We ran BLYP on NiAuCu₂In₂ (space group P3m1) and found that its N(E) within ~0.2 eV of EF is 0.311 states/eV per atom.